formula  space group  case  functional  remark  result
m-hafnium oxide  -  V_{O}-C_{O}, charge 0, on the O site with 3 Hf at 2.04 to 2.14 Å and the O site with 4 Hf at 2.14 to 2.25 Å, atom: C with 4 Hf at 2.08 to 2.24 Å and 1 O at 2.69 Å, part of the defect  HSE06 ΔSCF on r2SCAN geometries  such values missed their lab check  C 1s core-level binding energy shift relative to interstitial C in charge state +4 -11.54 eV
bare alpha-Al2O3 (0001)  -  C atom (in C2H5; bonded to 3 H and C) of reacted GaEt3 (split into C4H10Ga (on Al and O) and C2H5 (on Al)), θ = 0.73 nm⁻²  PBEsol ΔSCF on r2SCAN+rVV10 geometries  not checked against measurements; other products may be lower  C 1s XPS chemical shift vs. C bonded to 3 H and one C in gaseous TEGa -1.18 eV
SiO2 (amorphous, 4.1 surface OH per nm²)  -  C atom (in CF2; bonded to 2 F, and to O and Si of the surface) of reacted CF2 (inserted into a surface Si-O bond), θ = 0.69 nm⁻²  r2SCAN ΔSCF on r2SCAN+rVV10 geometries  not checked against measurements; one small patch, and a learned potential made the glass; the surface is metastable, as it has a lower form; other products may be lower  E_B(C 1s) − E_B(C 1s of C bonded to 2 F in gas-phase CF2) -2.08 eV; C 1s XPS shift due to initial-state effects, relative to C with 2 bonded F neighbors in CF2 vapor 0.28 eV; final-state term of ΔBE(C 1s) vs. gas-phase CF2 (reference C bonded to 2 F) -2.36 eV
4H-SiC  P63mc  vacancy of C next to interstitial H, 4H polytype, charge -1, on the C site with 4 Si at 1.89 Å, atom: C with 4 Si at 1.85 to 1.90 Å, 2.6 Å from the defect  PBEsol ΔSCF on r2SCAN geometries  such values missed their lab check  C 1s core-level shift relative to the same site in the perfect crystal -0.52 eV; C 1s core-level binding energy shift relative to the average over C sites in the perfect crystal -0.49 eV
bare TiN(100)  -  C atom (in C3H8N; bonded to 3 H and C) of the adsorbed product of the step Hf(NEtMe)4 → Hf(NEtMe)3* + NEtMe*, coverage 0.86 per nm²  PBEsol ΔSCF on r2SCAN+rVV10 geometries  not checked against measurements; the product may have lower forms; the hole is probably overscreened in this small cell  core-level C 1s binding-energy shift (relative to C bonded to 3 H and C in gaseous Hf(NEtMe)4, after adding the adsorbate-free surface's work function) -1.51 eV
clean RuAl(110) slab  -  C atom (bonded to 3 H and C; one of 2 alike) of intact adsorbed tricarbonyl(2,3-dimethylbutadiene)ruthenium, θ = 1.00 nm⁻²  PBEsol ΔSCF on r2SCAN+rVV10 geometries  not checked against measurements; at best metastable, as a reacted form is lower; the hole is probably overscreened in this small cell; a charge-transfer final state, so the main line may lie higher  core-level C 1s binding-energy shift (relative to C bonded to 3 H and C in gaseous Ru(dmbd)(CO)3, after adding the adsorbate-free surface's work function) -1.30 eV
(2×2) phase of fcc-site O on Ir(111) at 1/4 ML coverage  -  C atom (bonded to 3 H and C) of intact adsorbed EtOH, θ = 0.98 nm⁻²  RPBE ΔSCF on r2SCAN+rVV10 geometries  not checked against measurements  core-level C 1s binding-energy shift (relative to C bonded to 3 H and C in gaseous EtOH, after adding the adsorbate-free surface's work function) -0.74 eV
bare CoSi2(111), ending in a Si-Co-Si trilayer  -  C atom (in CO; bonded to O, and to Co of the surface) of reacted Co(CO)3(NO) (split into C2CoNO3 (on Co and Si) and CO (on Co)), coverage 0.91 per nm²  PBEsol ΔSCF on r2SCAN+rVV10 geometries  not checked against measurements; other products may be lower  C 1s core-electron binding energy shift (ΔCEBE) from the C with bonded neighbours O and Co in Co(CO)3(NO) vapour, once the pre-adsorption work function is added to the surface value -2.60 eV
bare (111)-oriented rhodium surface  -  C atom (in C6H5CoO; bonded to O and Co, and to 3 Rh of the surface) of the adsorbed product of the step CoCp(CO)2 → Co(C5H5)(CO)* + CO*, θ = 1.01 nm⁻²  RPBE ΔSCF on r2SCAN+rVV10 geometries  not checked against measurements; the product may have lower forms  C 1s CLS (ref. C bonded to O and Co in gaseous Co(C5H5)(CO)2, work function of the adsorbate-free surface added) -2.27 eV
germanium  -  Sb_{Ge}-C_{Ge}, at the measured lattice, charge +1, atom: C with 3 Ge at 2.10 Å and 1 Sb at 2.27 Å, part of the defect  PBEsol ΔSCF on r2SCAN geometries  such values missed their lab check; one k-point can split like atoms by about 0.3 eV; less sure, as charge may have moved towards the hole  C 1s BE shift referenced to the carbon-on-germanium defect with charge 0 0.32 eV
bare, unpassivated (001) surface of the C54 polymorph of TiSi2  -  C atom (bonded to H, 2 C and Mg; one of 6 alike) of intact adsorbed MgCp2, θ = 0.64 nm⁻²  r2SCAN ΔSCF on r2SCAN+rVV10 geometries  not checked against measurements; the thin slab distorts; the surface is metastable, as it has a lower form; partly dissociated, with a bond stretched by over 18%; a charge-transfer final state, so the main line may lie higher  core-level C 1s binding-energy shift (relative to C bonded to H, 2 C and Mg in gaseous MgCp2, after adding the adsorbate-free surface's work function) -1.46 eV; final-state (screening) part of the C 1s shift (relative to C bonded to H, 2 C and Mg in gaseous MgCp2, after adding the adsorbate-free surface's work function) -1.84 eV
clean β-Si3N4(0001) surface  -  C atom (bonded to H, N and C, and to N of the surface; one of 2 alike) of intact adsorbed pyridine, θ = 0.67 nm⁻²  r2SCAN ΔSCF on r2SCAN+rVV10 geometries  not checked against measurements; the surface is metastable, as it has a lower form  core-level C 1s binding-energy shift (relative to C bonded to H, N and C in gaseous pyridine) 0.37 eV; initial-state part of the C 1s shift (relative to C bonded to H, N and C in gaseous pyridine) 1.80 eV; final-state (screening) part of the C 1s shift (relative to C bonded to H, N and C in gaseous pyridine) -1.43 eV
carbon  No. 227  H_{i}-Al_{C}, charge 0, atom: C with 1 H at 1.10 Å, 3 C at 1.52 to 1.54 Å and 1 Al at 2.01 Å, 1.1 Å from the defect  HSE06 ΔSCF on r2SCAN geometries  such values missed their lab check; it made C-H's shift too negative  change in carbon 1s binding energy from its perfect-crystal value -0.14 eV
SiO2 on the polar faces of 4H-SiC (model 4)  -  C atom (bonded to 3 Si at 1.76 to 1.77 Å; 3.2 Å from the defect's centre; 1.5 Å into the 4H-SiC from the interface at the Si face (0001) of 4H-SiC) at a regular C-C bond with added H (charge -1; 0.5 Å into the 4H-SiC from the interface at the Si face (0001) of 4H-SiC) in a stack  HSE06 ΔSCF  atoms' shifts narrowly missed their lab check; one small model of the interface; the named bond stays whole, and another breaks  C 1s core-level shift relative to the mean binding energy inside defect-free 4H-SiC -2.54 eV
hydroxylated (-111) surface of monoclinic ZrO2 with 4.5 bridging OH groups per nm²  -  C atom (in C9H24N3Zr; bonded to 2 H, N and C; one of 3 alike) of the adsorbed product of the step O-H* + Zr(NEtMe)4 → O-Zr(NEtMe)3* + HNEtMe, θ = 0.75 nm⁻²  HSE06 ΔSCF on r2SCAN+rVV10 geometries  not checked against measurements; the product may have lower forms  core-level C 1s binding-energy shift (relative to C bonded to 2 H, N and C in gaseous Zr(NEtMe)4) -0.62 eV
bare (0001)-oriented cobalt surface  -  C atom (in C10H9Ru; bonded to 2 C and Ru, and to 3 Co of the surface) of reacted RuCp2 (split into C10H9Ru (on Co) and H (on Co)), θ = 1.19 nm⁻²  RPBE ΔSCF on r2SCAN+rVV10 geometries  not checked against measurements; other products may be lower  vacuum-referenced C 1s binding-energy shift (work function of the adsorbate-free surface added) vs. C bonded to H, 2 C and Ru in gas-phase bis(cyclopentadienyl)ruthenium -0.91 eV